Calculated properties

Sn2Te3 (space group R-3m) by Boltzmann equation in r²SCAN+rVV10 (remark: without scattering by electrons; metallic, and in good metals electrons carry most of the heat; the lattice part leaves out scattering by electrons, so may be too high) => κ_lat anisotropy (most conductive over least conductive direction) at T = 300 K in r2SCAN with a dispersion correction 3.42, minimum principal component of κ_ph(300 K) from the BTE at the r²SCAN level 0.63 W/mK, r2SCAN BTE lattice thermal conductivity at 300 K, averaged over x, y and z 1.64 W/mK
tetradymite (Bi2Te2S) by r²SCAN+D4 (remark: without LO-TO splitting) => highest optical phonon frequency at Γ 204 cm^-1
KNaS (space group Pnma) by r²SCAN+rVV10 => heat of formation -1.31 eV per atom
LiMnSnO4 (space group Imma) by r²SCAN+U => volume per atom 11.6 Å³ per atom
SrZnO2 (space group Pnma) by r2SCAN => clamped-ion permittivity ε_∞ computed with the r2SCAN functional 3.88
YPd2O4 (space group I4_1/a) by r²SCAN, intrinsic part, bands filled at 300 K => SHC for spin along the spin-current direction (r2SCAN) 63 ħ/e S/cm, spin Hall conductivity (r2SCAN) 60 ħ/e S/cm
Li2Mn3O7 (space group P-1) by Boltzmann equation in r²SCAN => relative coherence contribution to the lattice thermal conductivity at 300 K (BTE, r2SCAN) 3.26 %, r2SCAN BTE mode-averaged phonon linewidth normalized by frequency at 300 K 1.23 %
TiW3P4 (space group Pm) by r2SCAN => net spin moment 0.00 μB/atom